Computed values

Calculations on the reaction O-H* + AlHMe2 → O-AlMe2* + H2 (first ligand exchange) on low-cristobalite SiO<sub>2</sub>(101) carrying 4.9 single (Q³) SiOH groups per 100 Å² (A<sub>cell</sub> = 1.63 nm²) with RPBE//r²SCAN+rVV10 (remark: r2SCAN+rVV10 missed its lab check on barriers) yield an activation barrier (from the adsorbed state) of 0.58 eV, a transition-state energy (relative to the separated reactants) of -0.02 eV and a reverse barrier (from the adsorbed products) of 1.45 eV. With rev-vdW-DF2//r²SCAN+rVV10, we obtain for the ligand transfer F* + Al(CH3)3 → CH3* + AlF(CH3)2, which hands CH3 to a top Zn atom (originally bonded to 4 F and 1 O) on (10-10) surface of fluorinated wurtzite-type ZnO, 11.9 F atoms/nm² (1.34 nm² slab cell) (remark: r2SCAN+rVV10 missed its lab check on barriers; a higher saddle may lie on the way; a lower path may exist; the saddle may be that of another motion; the surface is metastable, as it has a lower form) an activation barrier (from the adsorbed state) of 0.01 eV, a transition-state energy (relative to the separated reactants) of -0.97 eV, a reverse barrier (from the adsorbed products) of 0.88 eV and an overall barrier (largest rise from any state to a later one, desorption included) of 1.26 eV.